First-principles data

spin-polarised G₀W₀@r2SCAN (with PBE+U's spin-orbit coupling added) gives MnV2O4 (I4_1/a, tetragonal) (start: r²SCAN) a band gap by G0W0 from r2SCAN with spin-orbit coupling of 1.10 eV, a splitting of the conduction edge between the spins by G0W0 from r2SCAN with spin-orbit coupling of 0.31 eV and a margin from the conduction edge up to the lowest empty d level by G0W0 from r2SCAN with spin-orbit coupling of 0.00 eV.